Computed values

* oxygen vacancy near the a-Al₂O₃/a-InGaZn₄O₇ interface, 3.9 Å deep in the a-Al₂O₃ layer measured from interface 2, bonded to 4 Al: HSE06 (remark: one site in one model; one charge is only metastable; a nearby site is lower; a lower state of another sort isn't counted; a lower structure may be missing; this method missed its lab check; includes rebonding) vertical defect level above the valence band edge of amorphous InGaZn₄O₇, charge state +1 to +2 1.52 eV, ionic relaxation energy in charge state +2 after a vertical transition from charge state +1 2.67 eV, ΔQ (+2/+1) 11.5 amu^½ Å